First-principles data

| Crystal | Space group | Theory | Remark | E_mix (ref. EuHCl and BaHCl, both P4/nmm) [meV atom⁻¹] |
|---|---|---|---|---|
| BaEu₃H₄Cl₄ | No. 107 | LDA+U | doubtful: it includes the strain energy of another functional's geometry | 16.21 |